Calculated properties

transition-state theory on HSE06-D3(BJ)//r2SCAN+rVV10 predicts that the reaction hexyne → C6H10(HO)* (in which the surface's Si-O bond parts, with what it took from the surface in brackets; hexyne = 3-hexyne) on amorphous SiO2 with 4.1 OH/nm² (in-plane cell area 1.45 nm², pressure of the gas 10 Pa) (remark: r2SCAN+rVV10 missed its lab check on sticking probabilities; one patch of a glass that a learned potential made; the slab has a lower form; with estimated vibrations) has a log10 of the rate constant of the reaction from the adsorbed state in s⁻¹ (250 °C) of -8.4.
transition-state theory on optB88-vdW//r2SCAN+rVV10 gives the reaction PhSH → SPh* + H* (by S-H scission, opening one of the surface's Si-N bonds; PhSH = benzenethiol) on a-Si3N4 surface bearing 4.3 NH2 groups and 4.3 NH groups per nm² (in-plane cell area 1.16 nm², pressure of the gas 10 Pa) (remark: r2SCAN+rVV10 missed its lab check on sticking probabilities; a lower path may exist; its edge-sharing tetrahedra may be unusually reactive; one patch of a glass that a learned potential made; the slab has a lower form; with estimated vibrations) a log10 of the rate constant of the reaction from the adsorbed state in s⁻¹ (250 °C) of 4.4.
transition-state theory on HSE06-D3(BJ)//r2SCAN+rVV10 predicts that the reaction SiHCl3 → SiHCl2* + Cl* on amorphous Al2O3 with 7.2 OH/nm² (in-plane cell area 1.11 nm², pressure of the gas 10 Pa) (remark: r2SCAN+rVV10 missed its lab check on sticking probabilities; includes a surface proton's move; one patch of a glass that a learned potential made; other bonds change too; the slab has a lower form; with estimated vibrations) has a log10 of the rate constant of the reaction from the adsorbed state in s⁻¹ (250 °C) of 10.7.
transition-state theory on optB88-vdW//r2SCAN+rVV10 predicts that the reaction Hf(NEtMe)4 → Hf(NEtMe)3* + NEtMe* (Hf(NEtMe)4 = tetrakis(ethylmethylamido)hafnium) at a full inhibitor layer of acetylacetone (enol) (bound by Hacac → C5H7O2* + ½ H2; 2.5 per nm²), less one molecule per cell, on pristine Ru(0001) (in-plane cell area 1.57 nm², pressure of the gas 10 Pa) (remark: not checked against measurements; from a constrained structure, not a true saddle; with estimated vibrations) has a log10 of the rate constant of the reaction from the adsorbed state in s⁻¹ (250 °C) of -1.8.
transition-state theory on ωB97M-V//r2SCAN+rVV10 gives the reaction [C4H9S]* + HfCp2Me2 → Me* + [C4H9S]Hf(C5H5)2Me (HfCp2Me2 = bis(cyclopentadienyl)dimethylhafnium) at a full inhibitor layer of butanethiol (bound by BuSH + OH* → C4H9S* + H2O; 3.3 per nm²), less one molecule per cell, on amorphous HfO2 with 6.7 OH per nm² (1.19 nm² cell, gas at 10 Pa) (remark: not checked against measurements; an unconfirmed saddle; one patch of a glass that a learned potential made; with estimated vibrations) a log10 of the rate constant of the reaction from the adsorbed state in s⁻¹ (250 °C) of 0.7.